We ran HSE06 on r²SCAN geometries on Li on Ga's site at the threading edge (a-type) dislocation in GaN (P63mc) (Burgers vector 1/3⟨11-20⟩, line along [0001], glide plane (1-100), core structure: 8 ring, one defect per 10.4 Å of line) (remark: not checked against measurements) and found that its transition level above the bulk valence band (-1/-2, in the bulk) is 1.19 eV.